When the step running along the [1-11] direction on the (110) facet of WSi2 (C11b structure, unreconstructed, one layer high, from the vicinal (2 1 -1) surface with terraces 5.9 Å wide, third lowest-energy edge termination in PBEsol at midway chemical potentials, whose least coordinated atom is W with 5 neighbours, with 1 fewer Si atom per period than the crystal and its terraces would have) is calculated with r²SCAN+rVV10 on rescaled PBEsol geometries (remark: such dipoles came out smaller than the few measured ones), the dipole moment per step-edge period μ_step (positive for a work function decrease) is 0.377 D.

When a surface step running in the [011] direction on the (100) facet with aluminum termination of RuAl (space group Pm-3m) (unreconstructed, one layer high, from the vicinal (5 -1 1) surface with terraces 10.5 Å wide, lowest-energy edge termination in PBEsol at midway chemical potentials, whose least coordinated atom is Al with 6 neighbours, stoichiometric) is calculated with r²SCAN+rVV10 on rescaled PBEsol geometries (remark: such dipoles came out smaller than the few measured ones), the dipole moment per step-edge period μ_step (positive for a work function decrease) is -0.783 D.

We ran LDA on rescaled PBEsol geometries on the step running along the [010] direction on the (100) facet of Ir (space group Fm-3m) (unreconstructed, one layer high, from the vicinal (301) surface with terraces 5.8 Å wide) (remark: such dipoles came out smaller than the few measured ones) and found that its dipole moment per step-edge period μ_step (positive for a work function decrease) is 0.256 D.

When the step running along the [1-10] direction on the (110) facet of Cu (space group Fm-3m) (unreconstructed, one layer high, from the vicinal (9 9 -1) surface with terraces 16.1 Å wide) is calculated with RPBE on rescaled PBEsol geometries (remark: rough, as it depends on the slab's thickness; such dipoles came out smaller than the few measured ones), the dipole moment per step-edge period μ_step (positive for a work function decrease) is -0.035 D.

We ran RPBE on rescaled PBEsol geometries on the step running along the [001] direction on the (110) facet of NiAl (space group Pm-3m) (unreconstructed, one layer high, from the vicinal (320) surface with terraces 10.1 Å wide, lowest-energy edge termination in PBEsol at midway chemical potentials, whose least coordinated atom is Al with 8 neighbours, with 0.5 more Al atoms per period than the crystal and its terraces would have) (remark: such dipoles came out smaller than the few measured ones) and found that its dipole moment per step-edge period μ_step (positive for a work function decrease) is 0.234 D.

We ran GGA-PBEsol on the step running along the [0001] direction on the (10-10) facet of Ru (space group P63/mmc) (unreconstructed, terrace ending in a close pair of planes, one layer high, from the vicinal (4-1-30) surface with terraces 9.4 Å wide, second lowest-energy edge termination in PBEsol, whose least coordinated atom is Ru with 5 neighbours) (remark: such dipoles came out smaller than the few measured ones) and found that its dipole moment per step-edge period μ_step (positive for a work function decrease) is 0.406 D.

We ran LDA on rescaled PBEsol geometries on the B step (close-packed, with a triangular microfacet) on the (111) surface of CoSi2 (fluorite structure, unreconstructed, terrace ending in a whole Si-Co-Si layer, one layer high, from the vicinal (110) surface with terraces 4.3 Å wide, third lowest-energy edge termination in PBEsol at midway chemical potentials, whose least coordinated atom is Co with 4 neighbours, with 1 fewer Si atom per period than the crystal and its terraces would have) (remark: such dipoles came out smaller than the few measured ones) and found that its dipole moment per step-edge period μ_step (positive for a work function decrease) is 0.311 D.

When the step running along the [011] direction on the (100) facet of TiN (space group Fm-3m) (unreconstructed, one layer high, from the vicinal (3 -1 1) surface with terraces 4.5 Å wide, lowest-energy edge termination in PBEsol at midway chemical potentials, whose least coordinated atom is N with 3 neighbours, with 0.5 more N atoms per period than the crystal and its terraces would have) is calculated with LDA on rescaled PBEsol geometries (remark: such dipoles came out smaller than the few measured ones), the dipole moment per step-edge period μ_step (positive for a work function decrease) is -0.584 D.